Calculated properties

BEEF-vdW run on MnV₂Zr in P4/mmm finished: volume = 15 Å³/atom
r²SCAN run on IrCoNb₂Si₂ in P-4m2, 2 + 2 superlattice finished: computed band gap = 0.8 eV
LDA (VWN) run on Ga₄Co₆FeMn in Cmmm, 1 + 1 superlattice finished: density of states within about 0.4 eV of the Fermi level = 0.690 states/eV per atom, spin polarisation near the Fermi level = 10.51 %, largest spin moment on one atom = 2.821 μB
r²SCAN run on Pt₄WMo in Pmmn, 2 + 2 superlattice finished: formation energy = -0.4 eV/atom
vdW-DF-cx run on VSeS in P-3m1, 4 + 4 superlattice finished: net magnetic moment = 0.2 μB/atom
PET-OMAD-S (machine-learned potential) run on LaYScGaC in Pmmm, 3 + 3 superlattice finished: formation energy = -0.4 eV/atom
PBEsol run on HgCdSeS in R-3m, 4 + 4 superlattice (remark: doubtful: the k-mesh, or the interpolation on it, may be too coarse) finished: density of states within about 0.4 eV of the Fermi level = 0.344 states/eV per atom
r²SCAN run on NbTaY₂O₈ in P2/c, 2 + 2 superlattice finished: mean electron effective mass = 2.05 m_e